First-principles data

WRh (P4/mmm, No. 123) by r²SCAN => density ρ 16.28 g/cm3, energy relative to competing phases 40 meV/atom, crystal binding energy relative to isolated atoms 6.86 eV atom⁻¹, D(E_F) 0.44 per eV per atom
BaCu9Al4 (I4/mcm, No. 140) by r²SCAN => surface energy of the most stable facet and termination 0.65 J/m^2, work function Φ for the most stable facet and termination 2.09 eV
LaPt (P6_3/mmc, No. 194) by r²SCAN => elastic shear modulus 23 GPa, modulus of elasticity 64 GPa
LaMg3Sb3 (R-3) by r²SCAN+rVV10 => total magnetic moment per atom 0.00 μB/atom
Be2TeSe (I-42d, No. 122) by r²SCAN+rVV10 => elastic shear modulus 49 GPa, modulus of elasticity 120 GPa
MoGa6Al7Sb6As7S (R3, No. 146) by r²SCAN+rVV10 => site magnetic moment (max.) 2.44 μ_B, volume magnetization μ_0M 0.00 T, min(E_non-FM) − E_FM -6 meV per magnetic atom
Sc4Mg3Si2 (P2/m), (001) surface by r²SCAN => work function 3.53 eV
Sc4Rh3Sn(001) (Amm2, No. 38) by RPBE (remark: on the second side of (001), next to Rh and Sc) => E_a(N2(g) dissociative adsorption, RPBE) 0.99 eV
antiperovskite Ca3PbO (Pm-3m), (210) surface by r²SCAN => specific surface energy 1.04 J/m^2
Ag2Al2TeS3 (C2) by r²SCANh => calculated energy band gap 2.69 eV
Sc4ZrN5 (I4/mmm) by PBEsol => bulk modulus B 226 GPa
Mn3Fe2Ge3 (P6_3/mcm, No. 193), double counting: fixed, kelvin: 600 by r²SCAN+DMFT at 600 K with a fixed double counting, paramagnetic => DMFT bandgap E_g in the PM phase 0.0 eV, max. long-lived local moment m_z (DMFT, PM phase) 2.95 μ_B, maximum root-mean-square z component of the instantaneous local moment in DMFT 3.26 μ_B
LaCuAs2 (P4/nmm), (102) surface by r²SCAN+rVV10 => work function 3.80 eV
Na14Cd3Sb4O20 (P-1) by HSE06 => calculated minimum direct band gap 3.27 eV
MgGa2O4 (Imma, No. 74), H interstitial defect by derived from HSE06, and from the study of a defect (r²SCAN, against HSE06's band edges) => energy of formation of singly positively charged hydrogen with the Fermi energy at the hydrogen donor level 2.12 eV
Ba2AlB4O9Cl (P4_2nm, No. 102) by r²SCAN => total magnetic moment per atom 0.00 μB/atom